Computed values

| Crystal | Space group | Functional | Enthalpy of formation [eV atom⁻¹] |
|---|---|---|---|
| Bi₃Sb₅ | R3m | PET-OMat-S+D3(BJ) (machine-learned potential) | 0.02 |